Computed values

Al3B2P5 in Imm2, (100)-oriented surface, d_slab = 7.2 Å / HSE06@PBE / computed smallest direct gap: 1.750 eV